{"compound": "amorphous Fe56B16Si16P12", "method": "r²SCAN", "remark": "a learned potential made the glass", "harmonic heat capacity (100 K) [J/(g K)]": 0.240, "harmonic heat capacity (150 K) [J/(g K)]": 0.356, "harmonic heat capacity (200 K) [J/(g K)]": 0.430, "harmonic heat capacity (250 K) [J/(g K)]": 0.477, "harmonic heat capacity (300 K) [J/(g K)]": 0.509, "harmonic heat capacity (400 K) [J/(g K)]": 0.546}